Computed values

monoclinic Bi3La6PS2 in C2/m by HSE06 => theoretical VBM–CBM gap 0.00 eV
tetragonal Zn3Pb3S2Te4 in P4mm by PBEsol => mean density of states in a window of roughly ±0.4 eV centred on E_F 0.308 states/eV per atom
tetragonal Ru6TiScB in I-4m2 by r2SCAN => mean density of states in a window of roughly ±0.4 eV centred on E_F 1.143 states/eV per atom
monoclinic BiCu2YO2Se2 in Cm by HSE06 => ΔE relative to the P4mm configuration 3.714 meV atom⁻¹
PbC2O4 in C2/c by r2SCAN+rVV10 => atomic volume 12.9 Å3/atom
orthorhombic AlZn2Ba in Cmcm by MACE-MPA-0 (machine-learned potential) => E_form -0.17 eV per atom
orthorhombic NiFe2 in Immm by optB86b-vdW => theoretical VBM–CBM gap 0.00 eV
GaScN2 in P-3m1 by r2SCAN+rVV10 => stiffness matrix element C33 297.3 GPa, stiffness matrix element C44 138.6 GPa, VRH Poisson's ratio 0.319, v_L (polycrystal) 7.591 km s⁻¹, v_t (polycrystal) 3.913 km s⁻¹, θ_D^el 567.0 K
Heusler Ru2TiSi, +1% uniaxial deformation along [110], cell otherwise fixed by optB88-vdW => mean density of states in a window of roughly ±0.2 eV centred on E_F 0.025 states/eV per atom, E(ε) − E(0) 1.657 meV atom⁻¹, uniaxial tensile stress (negative in compression) 3.770 GPa
Ir2Si3 in P-4c2 by N12 => theoretical VBM–CBM gap 0.00 eV
trigonal ordered ZrSe1.2Te0.8 in P-3m1, (0001) biaxial strain, ε = +0.5% by r2SCAN+rVV10 => atomic volume 27.9 Å3/atom
monoclinic Pb4CdSe3Te2 in Cm by PBEsol => lowest optical-branch frequency at the BZ center (negative for an imaginary mode) 39.36 cm-1
cubic Bi4PbCd3Cu4 in P-43m by rSCAN => theoretical VBM–CBM gap 0.00 eV
trigonal Cu3Ag2Ru in P3m1, (0001) biaxial strain, ε = +1.2% by PBEsol+DMFT => theoretical VBM–CBM gap 0.00 eV
C6H16I2N2Pd in C2/c, at 2 GPa by r2SCAN+rVV10 (remark: doubtful) => hole effective mass (harmonic mean over directions) 1.791 mₑ
monoclinic SnZnMn6 in Pm, P = 2 GPa by r2SCAN => net magnetic moment μ 0.02 Bohr magnetons per atom
RuAl2Mo2C5 in R3m by r2SCAN => density 6.763 g/cc, ⟨d_NN⟩ 2.123 Å, unit-cell parameter a 3.029 Å, length of lattice vector c 37.72 Å, average nearest-neighbor distance at the 6-coordinate Ru site 2.148 Å
rhombohedral TiIn2RbCl6 in R3, (0001) biaxial strain, ε = +0.75% by AM05 => net magnetic moment μ 0.10 Bohr magnetons per atom
trigonal Zn2BeSeTe2 in P3m1 by PBEsol => bulk modulus K 58 GPa
orthorhombic ordered Mg0.75Zn0.25S0.25Te0.25Se0.5 in Amm2 by HSE06 => E_form -1.14 eV per atom
monoclinic NbZr2ScC4 in P2/m by r2SCAN => atomic volume 12.4 Å3/atom
Mg2LuSbO6 in R3, on the lattice of Mg2ScSbO6 by PBEsol => hole effective mass (harmonic mean over directions) 2.912 mₑ, shear modulus (VRH average) 88.09 GPa, Hill-averaged Young's modulus 227.4 GPa, stiffness matrix element C11 310.1 GPa, stiffness matrix element C12 143.5 GPa
rhombohedral SnLu2Se in R-3m by HISS => bulk modulus K 60 GPa
monoclinic Bi3Mn4 in C2/m by PBEsol => net magnetic moment μ 1.65 Bohr magnetons per atom
Sr2Zn3Ge5 in P-4m2 by r2SCAN (remark: doubtful) => mean density of states in a window of roughly ±0.2 eV centred on E_F 0.314 states/eV per atom
monoclinic TaZr2S6 in C2/m by r2SCAN+rVV10 => mean density of states in a window of roughly ±0.2 eV centred on E_F 0.323 states/eV per atom
Sr2Ga2Bi in Cmmm by PBEsol => atomic volume 28.4 Å3/atom
rhombohedral SnCdPb2Te4 in R3m, -1.5% uniaxial deformation along [0001], cell otherwise fixed by HSE06 (remark: doubtful: the cell may not be fully relaxed) => ⟨d_NN⟩ 3.140 Å, minimum first-shell distance around Cd 3.049 Å, longest Cd bond length in the first coordination shell 3.085 Å
orthorhombic C4H12CdI2N4S4 in Fdd2 by LDA (remark: doubtful) => hole effective mass (harmonic mean over directions) 3.086 mₑ
monoclinic Al2CoPt2MnTi2 in C2 by HSE06 (remark: not the ground state; doubtful: it includes the strain energy of another functional's geometry) => ΔE relative to the P-4m2 configuration -0.650 meV atom⁻¹
trigonal ordered SnMoS1.5Se2.5 in P3m1 by r2SCAN+rVV10 => atomic volume 22.3 Å3/atom
orthorhombic AuS2Cl in C2221, uniaxial [100] strain of +1% by LDA => photon energy at which the absorption coefficient reaches 10 μm⁻¹ 1.278 eV, optical reflectivity at a wavelength of 589 nm 46.22 %, n at 589 nm 2.805, 589 nm extinction coefficient 2.527, n at 193 nm 1.958, 193 nm extinction coefficient 1.451